DFT results

compound; system; method; remark; result
an extra Ca atom in amorphous Si3N4; charge +2, Fermi level at mid-gap, mean over cells' lowest sites; r2SCAN+rVV10 on r2SCAN geometries; "not checked against measurements; a learned potential made the glass; the guest binds to a flaw of the glass in some cells"; "dissolution energy relative to bulk Ca -1.63 eV; insertion energy relative to an isolated Ca atom -3.86 eV"
Si(100) (2×1) reconstructed surface with every dimer atom capped by one H; tricarbonyl(1,3-cyclohexadiene)ruthenium adsorbed, slab cell with a surface area of 1.18 nm²; r2SCAN+rVV10; -; "difference in cell dipole moment, after minus before adsorption (positive if its positive end points outward) 0.19 e Å; ZPVE contribution to the adsorption energy 0.01 eV; ΔS_ads^harm at 250 °C, 1 bar -187 J/(mol K)"
one adsorbed Si atom on the bare (10-10) surface of GaN; -; transition-state theory on rev-vdW-DF2 with r2SCAN+rVV10's prefactor; "the same calculation in r2SCAN+rVV10 missed its lab check on barriers; the adatom is metastable, as it's lower once it enters or rearranges the surface; the prefactor is assumed, and may be tenfold off"; "hopping rate per path in the easiest direction at 25 °C 430000 s⁻¹; hopping rate per path in the easiest direction at 100 °C 1e+07 s⁻¹; hopping rate per path in the easiest direction at 250 °C 3.9e+08 s⁻¹; hopping rate per path in the easiest direction at 400 °C 2.9e+09 s⁻¹"
the gas-phase reaction SbH2(NH2) → SbH2 + NH2; -; a collision-limit estimate on ωB97M-V//PBE0-D3(BJ); not checked against measurements; "upper limit of log10 k∞ (k∞ in s⁻¹) at 200 °C -10.4; upper limit of log10 k∞ (k∞ in s⁻¹) at 300 °C -5.6; upper limit of log10 k∞ (k∞ in s⁻¹) at 400 °C -2.2"
substitutional F on the O site in amorphous In-Ga-O (In:Ga = 1:1); charge -1, as a fluoride ion, with two electrons trapped near it, with F bonded to In at 2.17 Å, In at 2.44 Å; DFT (r2SCAN); "a learned potential made the glass; in a larger cell the conduction band may take its electrons"; "maximum harmonic wavenumber ν̃_max of the defect atoms, host held fixed 305 cm-1; Bader charge on that F atom -0.82 e"
methylated amorphous SiO2 as a model for SiOCH, with 2.8 Si–CH3 nm⁻² and 1.4 OH nm⁻²; reaction O-H* + SiMe2(NMe2)2 → O-SiMe2(NMe2)* + HNMe2 (SiMe2(NMe2)2 = bis(dimethylamino)dimethylsilane), slab cell with a surface area of 1.45 nm²; ωB97M-V//r2SCAN+rVV10 with a CCSD(T) cluster correction; "not checked against measurements; one patch of a glass that a learned potential made; the slab may have a lower form"; "reaction energy with the products still adsorbed, referenced to the separated reactants -1.62 eV; energy of the separated products relative to the separated reactants -1.16 eV; desorption energy of the gaseous by-product 0.46 eV"
polar orthorhombic (Pca21) HfO2 with Zr on 75% of the cation sites, with the dopants filling adjacent cation planes in turn, normal to the polar phase's c axis; stress-free, Zr24Hf8O64 cell, lowest unconstrained path found for polarization reversal in 32 formula units; DFT-PBEsol; "not checked against measurements; its saddle is one of uniform reversal"; transition-state energy for polarization switching, relative to the initial polar state 49.4 meV per formula unit
ScF3(100) at its fivefold site; reaction Sc(HCOO)3* → Sc vacancy + Sc(HCOO)3(g) at a top Sc atom (originally bonded to 5 F), 1.62 nm² cell; RPBE//r2SCAN+rVV10; "not checked against measurements; a state may be metastable; the vacancy's form may be peculiar to r2SCAN+rVV10"; desorption energy of the etching product 3.68 eV
atomic carbon on the aluminum/scandium-terminated Al3Sc(111) surface precovered with nitrogen at 13.8 atoms/nm²; lateral cell area: 1.16 nm²; rev-vdW-DF2; "the surface itself rearranges; the layer rearranges into a higher form than its reference, and a lower one may exist; an adsorbed atom has sunk below the surface; an adsorbed state may be short-lived; the layer has a lower arrangement that the search missed; the layer is metastable"; "net Bader charge of the adsorbate -2.77 e; ΔWF on adsorption 0.51 eV; highest-frequency harmonic mode of the adsorbate 643 cm-1"
gas-phase dissociative electron attachment e⁻ + Ru(chd)(CO) → Ru(chd)⁻ + CO; chd: 1,3-cyclohexadiene; PBE0-D3(BJ)//ωB97X-D3(BJ); not checked against measurements; thermochemical reaction threshold ΔE(0 K) 2.06 eV
initially bare monoclinic ZrO2(-111), after adsorbing 5.3 HBr per nm²; 1.33 nm² cell; r2SCAN+rVV10; "a rebuilt layer, which a real surface needn't reach; from a provisional projection"; "⟨ICOHP⟩ of intact O–Zr back bonds, before modification, surface O sites taking up 1 added H -4.70 eV; final-state average ICOHP of the unbroken back bonds to Zr of surface O atoms having 1 added H neighbours -3.29 eV"
reaction Ir(EtCp)(cod)* → Ir(cyclo[CCH2CH2CHCHCH2CH2CH])(EtCp)* + H* on Ir(111); cod: 1,5-cyclooctadiene; RPBE//rev-vdW-DF2; -; E_a,app (from the gas-phase reactant) 1.32 eV
wurtzite CoO(0001) with 5.7 bridging OH per nm² (a model of cobalt's native oxide); "reaction [C4H9S]* + MoCl5 → Cl* + [C4H9S]MoCl4 at a full inhibitor layer of butanethiol (bound by BuSH + OH* → C4H9S* + H2O; 5.7 per nm²), 1.40 nm² cell"; r2SCAN+rVV10; "not checked against measurements; in the adsorbed product the ligand only bridges to the surface; its electronic state is in doubt; other bonds change too"; reaction energy with the products still adsorbed, referenced to the separated reactants 0.70 eV
aluminum nitride; Zn–H defect pair (Zn_Al–H_i), ground-state configuration in each charge state; DD-r2SCAN; "the pair may not be bound; not checked against measurements"; "defect relaxation volume in charge state -2 at E_F = E_VBM 8.5 Å³; relaxation volume for q = -2, E_F at the CBM -5.6 Å³; linear strain dependence of the formation energy under in-plane biaxial tension on (001), defect charge -2, Fermi level pinned at the valence band edge -331 meV/%; rate of change of the formation energy with uniaxial-stress tensile strain along [100], q = -2, Fermi energy at the valence band edge, lowest value over orientations -120 meV/%; maximum strain derivative of the defect formation energy over orientations, uniaxial tension along [100], charge state -2, Fermi level at the VBM -117 meV/%"
thermal ALD of Al3Ta on Al-terminated Al3Ta(110) from Ta(N(CH3)2)5, then Al(CH3CH(CH2)CH3)3; doses: 10 Pa for 2 s then 100 Pa for 10 s, with 5 s purges; a mean-field microkinetic model on rev-vdW-DF2 (worse than guessing on published processes); "this model missed its lab check; the model has no sink for the precursor's carbon, so any that stays limits growth; saturation is unsure, as dense layers rebuild the surface; the cycles deposit an excess of the co-reactant's metal; the co-reactant alone keeps depositing its own metal"; "net Al loading per cycle at T = 200 °C 17000 atoms/nm²; net Ta loading per cycle at T = 200 °C 0.034 atoms/nm²; net Al loading per cycle at T = 300 °C 1e+06 atoms/nm²; net Ta loading per cycle at T = 300 °C 0.015 atoms/nm²; net Al loading per cycle at T = 400 °C 7e+06 atoms/nm²; net Ta loading per cycle at T = 400 °C 0.014 atoms/nm²"
undercoordinated In with one dangling bond, two bonds to P and one to O near the interface of Al2O3-capped, In-terminated InP(001); in InP, 0.3 Å from the lower cation-terminated InP(001)/Al2O3 interface (no. 2); hybrid DFT (HSE06); "one site in one model; shallow levels aren't counted; the defect moves or rebonds away from this site"; stable charge state q for E_F anywhere in the InP band gap 1 e